Calculations on Nb₂PtCo₃ [R-3m] (-1% strain applied along the [1-100] axis) with PBEsol yield a volume of 13.2 Å³ per atom. With HISS, we obtain for Mn4AgC2As [P-6m2] a spin polarisation near the Fermi level of 6.48 % and a largest spin moment on one atom of 4.098 μB.